{"formula": "monoclinic gallium oxide", "case": "N-Li pair (N_O–Li_Ga), charge +1, spin 1, on the Ga site with 4 O at a mean 1.84 Å and the O site with 3 Ga at a mean 1.91 Å, about C1 symmetry, nucleus: O with 3 Ga at 1.80 to 1.95 Å, 2.67 Å from the atom with the most spin", "xc": "r2SCAN on HSE06 geometries", "quadrupole coupling eQVzz/h of ¹⁷O [MHz]": 5.06, "net spin on the atom (in its Voronoi cell) [electrons]": 0.029}
{"formula": "baddeleyite-type hafnium oxide", "case": "Ir in an interstitial position (Ir_i), charge +2, spin 1/2, about Ci symmetry, nucleus: O with 3 Hf at 2.04 to 2.12 Å, 4.99 Å from the atom with the most spin, mean of 2 alike", "xc": "r2SCAN on HSE06 geometries", "quadrupole coupling eQVzz/h of ¹⁷O [MHz]": -0.65, "net spin on the atom (in its Voronoi cell) [electrons]": 0.005}
{"formula": "baddeleyite (zirconia)", "case": "Ga-C pair (Ga_Zr–C_O), charge +2, spin 1/2, on the O site with 3 Zr at a mean 2.09 Å, about C1 symmetry, nucleus: O with 1 C at 1.34 Å and 2 Zr at 2.18 to 2.22 Å, 1.34 Å from the atom with the most spin", "xc": "r2SCAN on HSE06 geometries", "quadrupole coupling eQVzz/h of ¹⁷O [MHz]": -6.85, "net spin on the atom (in its Voronoi cell) [electrons]": 0.082}
{"formula": "ordered Hf0.5Zr0.5O2", "sg": "Pc, no. 7", "case": "vacancy-La pair (V_O–La_Hf), polar orthorhombic phase, Hf and Zr in alternate (001) planes, charge -2, spin 1/2, on the O site with 2 Hf and 1 Zr at a mean 2.11 Å, about C1 symmetry, nucleus: O with 2 Hf at 2.06 to 2.16 Å and 1 Zr at 2.12 Å, 4.78 Å from the atom with the most spin", "xc": "r2SCAN on HSE06 geometries", "quadrupole coupling eQVzz/h of ¹⁷O [MHz]": 1.08, "net spin on the atom (in its Voronoi cell) [electrons]": 0.026}